First-principles data

According to PET-OMat-S (machine-learned potential), NbTiSr2O6 [P4/mmm] (-1.5% equibiaxial strain in (001)) has an atomic volume of 13 Å3/atom.

According to GGA-PBEsol, AlFe3H [Pm-3m] (FM) has a cell parameter a of 3.636 Å, a mass density of 6.753 g cm⁻³ and a mean nearest-neighbour distance of 1.969 Å.